Computed values

| Formula | Symmetry | Functional | Remark | Energy of formation [eV/atom] |
|---|---|---|---|---|
| Sc2RuPd | Fm-3m | hybrid DFT (HSE06) | doubtful: it includes the strain energy of another functional's geometry | -0.95 |